Computed values

Ca2CdP2 (Cmc21) by PBEsol, with HSE06's band energies → electron momentum relaxation time 24 fs, thermopower magnitude at an electron density of 10¹⁸ cm⁻³ from the same model 420 μV/K, DOS effective mass m*_d of electrons with HSE06 band energies 0.70 m_e, p-type Seebeck coefficient magnitude predicted by that model for 10¹⁸ carriers/cm³ 390 μV/K, hole density-of-states effective mass (HSE06 bands) 0.62 m_e, n-type weighted mobility μ_n(m_d*/m_0)^(3/2) 57 cm²/Vs